Simulation summary

Q: What does r²SCAN ΔSCF on r²SCAN+rVV10 geometries give for a surface Ta atom (bonded to 10 Ta, and to Cl and Hf of the adsorbate; level with the adsorbate-free surface's top heavy atom; one of 2 alike) beside the adsorbed product of the step HfCl4 → HfCl3* + Cl* on clean Ta(110) surface (adsorbed at an areal density of 0.81/nm²) (remark: its lab check passed, but had no case like this; the product may have lower forms)?
A: The E_B(Ta 4f7/2) (E_F = 0, calibrated to one experimental line) is 21.75 eV, the Ta 4f7/2 relative binding energy (substrate line set to zero) is 0.18 eV, the Ta 4f7/2 initial-state shift vs. the substrate line is 0.20 eV and the final-state relaxation term in BE(Ta 4f7/2) − BE(substrate Ta 4f7/2) is -0.02 eV.